Calculated properties

Within TASK on r2SCAN geometries, SnO2 (tetragonal, P42/mnm) with 3.12% Nb occupancy of the Sn site (8.6×10²⁰ cm⁻³) (periodic array of neutral dopants, at the undoped r2SCAN lattice, no spin-orbit coupling) (remark: not checked against measurements; dopant states pin the Fermi level, so the carrier count is an estimate) is found to have a mean energy of the lowest majority-spin Nb d level in the conduction band (above the valence band edge) of 3.21 eV, a bottom of the lowest majority-spin Nb d level in the conduction band (above the valence band edge) of 3.19 eV, a top of the lowest majority-spin Nb d level in the conduction band (above the valence band edge) of 3.23 eV, an occupancy f of the lowest Nb-d level in the CB (majority spin) of 88 % and a share on Nb of the lowest majority-spin Nb d level in the conduction band of 74 %.
Within HSE06 on r2SCAN geometries, InGaZnO4 (space group R3m) doped with 3.1×10²¹ cm⁻³ Nb on 25% of the In sites (crystal with Ga and Zn in separate layers, periodic array of neutral dopants, at the undoped r2SCAN lattice, site symmetry 3m, no spin-orbit coupling) (remark: not checked against measurements; another form is close in energy, and other methods may prefer it; its carriers are neither clearly free nor bound) is found to have a mean energy of the lowest majority-spin Nb d level in the conduction band (above the valence band edge) of 3.21 eV, a bottom of the lowest majority-spin Nb d level in the conduction band (above the valence band edge) of 3.17 eV, a top of the lowest majority-spin Nb d level in the conduction band (above the valence band edge) of 3.29 eV, an occupancy f of the lowest Nb-d level in the CB (majority spin) of 100 % and a share on Nb of the lowest majority-spin Nb d level in the conduction band of 80 %.
Within r2SCAN, Ia-3 In2O3 containing 1.9×10²¹ Nb atoms/cm³ in place of 6.25% of the In atoms (periodic array of neutral dopants, site beside 6 O, at the undoped r2SCAN lattice, site symmetry 2, no spin-orbit coupling) (remark: not checked against measurements; another form is close in energy, and other methods may prefer it) is found to have a mean energy of the lowest majority-spin Nb d level in the conduction band (above the valence band edge) of 3.43 eV, a bottom of the lowest majority-spin Nb d level in the conduction band (above the valence band edge) of 3.21 eV, a top of the lowest majority-spin Nb d level in the conduction band (above the valence band edge) of 3.81 eV, an occupancy f of the lowest Nb-d level in the CB (majority spin) of 76 % and a share on Nb of the lowest majority-spin Nb d level in the conduction band of 65 %.
Within HSE06 on r2SCAN geometries, C2/m β-Ga2O3 with 4.17% Nb-for-Ga substitution (1.6×10²¹ dopants per cm³) (periodic array of neutral dopants, site beside 6 O, at the undoped r2SCAN lattice, site symmetry m, no spin-orbit coupling) (remark: not checked against measurements; dopant states pin the Fermi level, so the carrier count is an estimate) is found to have a mean energy of the lowest majority-spin Nb d level in the conduction band (above the valence band edge) of 4.48 eV, a bottom of the lowest majority-spin Nb d level in the conduction band (above the valence band edge) of 4.47 eV, a top of the lowest majority-spin Nb d level in the conduction band (above the valence band edge) of 4.49 eV, an occupancy f of the lowest Nb-d level in the CB (majority spin) of 100 % and a share on Nb of the lowest majority-spin Nb d level in the conduction band of 79 %.